formula  symmetry  case  theory  remark  result
diamond cubic silicon  Fd3̄m  complex formed by a B substitutional and a S substitutional, charge +1, C3v symmetry, local vibrational mode: the only one, 2-fold degenerate  r2SCAN  -  Δω_harm (¹¹B→¹⁰B at defect B) 26.4 cm-1
freestanding (101)-oriented HfO₂ thin film 8 cation layers thick, cut from the ferroelectric orthorhombic Pca2_1 phase  -  polar axis [001], HF-covered surfaces (3 HF/36 Å² each)  r²SCAN+rVV10  not checked against measurements; it may have no barrier to the lower form; only metastable  mean bond length of F bound to 1 cation (at the polarization's positive face) 1.97 Å; mean Bader charge of F bound to 1 cation (at the polarization's positive face) -0.74 e; average M–F_2c bond length on the positive polar face 2.13 Å; average Bader charge on F atoms bonded to 2 cations at the positively polarized surface -0.77 e; average M–O_3c bond length on the positive polar face 2.06 Å; average Bader charge on O atoms bonded to 3 cations at the positively polarized surface -1.28 e
MoP (molybdenum phosphide)  P6̄m2  free-standing (0001) slab, 0.8 nm thick,, 5 atomic planes, Mo termination on each side, ordered H adsorption on the top surface at 5.5 atoms nm⁻²  r2SCAN  magnetic here, unlike the bulk, perhaps spuriously  separation of atomic planes 1 and 2 from the top after relaxation 1.488 Å; separation of atomic planes 2 and 3 from the top after relaxation 1.618 Å; separation of atomic planes 3 and 4 from the top after relaxation 1.677 Å
chlorine incorporated in place of oxygen in an amorphous oxide of In, Ga and Zn in the atomic ratio 5:1:3  -  at an O site originally bonded to In at 2.07 Å, Zn at 2.15 Å, In at 2.23 Å, In at 2.34 Å, Fermi level at the conduction band minimum, against ½Cl2 and ½O2  HISS  a learned potential made the glass; not checked against measurements; one site in one model; may include the glass's own relaxation  defect formation energy E^f[X^q] for q = +1 0.64 eV
4H-silicon carbide  -  complex formed by an O dopant on a C site and an O dopant on a C site, 4H polytype, charge -1, spin 1/2, on the hexagonal site of C and the hexagonal site of C, about C1 symmetry, nucleus: Si with 3 C at 1.94 to 1.98 Å and 1 Si at 2.35 Å, 2.9 Å from the atom with the most spin  r²SCAN on HSE06 geometries  -  atomic spin population (Voronoi partitioning) 0.121 electrons
reactant complex of the gas-phase reaction Hf(CH3O)3Cp + C6H5OH → Hf(OC6H5)(CH3O)3 + CpH  -  singlet; second reactant: a molecular model of a phenolic hydroxyl; surface modeled: an oxidised carbon mask, or a resist  ωB97M-V//ωB97X-D3(BJ)  not checked against measurements  H_rel (298 K, separated reactants as zero) -41.5 kJ/mol
the reaction AlH(CH2CHCH2)* → AlH* + CH2CHCH2* on Al/Co-terminated CoAl(110)  -  -  r²SCAN+rVV10//rev-vdW-DF2  this method puts whole depositions too far uphill; the slab's lower magnetic state isn't used  reaction energy with each species adsorbed separately 0.06 eV
amorphous HfO2 between TiN(001) electrodes  -  O atom (bonded to 2 Hf at 1.91 to 2.03 Å with an angle of 126°; 4.3 Å into the amorphous HfO2 from the electrode's outer plane) in a stack  PBEsol ΔSCF on r²SCAN geometries  atoms' shifts narrowly missed their lab check; one small model of the interface; the stack has a lower, rebuilt form; the shift's zero is unsure by a few tenths of an eV  O 1s XPS chemical shift referenced to the average binding energy of amorphous HfO₂ sites 3 to 5.5 Å from the metal -0.64 eV; initial-state contribution to the O 1s core-level shift relative to the mean line in the amorphous HfO₂ at 3 to 5.5 Å from the metal -0.72 eV; final-state term of ΔEB(O 1s) relative to the mean line 3–5.5 Å from the metal in a-HfO₂ 0.08 eV